Simulation summary

| Compound | Symmetry | System | observed | Theory | Remark | Result |
|---|---|---|---|---|---|---|
| Na2AlNiO4 | P2/m | at 2 GPa | - | r²SCAN | not the ground state | lattice parameter along the a axis 4.916 Å; unit-cell parameter b 2.932 Å; c 5.440 Å; ρ<sub>calc</sub> 4.323 g/cm³; nearest-neighbor distance averaged over all atoms 1.983 Å; minimum distance from Ni to its nearest neighbors 1.894 Å |
| CuIn<sub>3</sub>Bi<sub>3</sub> | #42 | - | - | GGA-PBEsol | - | lattice parameter along the a axis 4.473 Å; unit-cell parameter b 4.858 Å; c 32.78 Å; ρ<sub>calc</sub> 9.652 g/cm³; nearest-neighbor distance averaged over all atoms 3.072 Å |
| PdSe2 | P21/c | -2% biaxial strain in the (010) plane | unstrained PdSe2 (distorted pyrite-type orthorhombic, Pbca): density 6.77 g/cm³ | rVV10 | - | lattice parameter along the a axis 4.169 Å; unit-cell parameter b 5.965 Å; c 5.921 Å; ρ<sub>calc</sub> 6.623 g/cm³; nearest-neighbor distance averaged over all atoms 2.467 Å; minimum distance from Pd to its nearest neighbors 2.494 Å |
| KTiCl<sub>3</sub> | #194 | - | - | r²SCAN | - | lattice parameter along the a axis 7.165 Å; c 5.484 Å; ρ<sub>calc</sub> 2.633 g/cm³; nearest-neighbor distance averaged over all atoms 2.689 Å |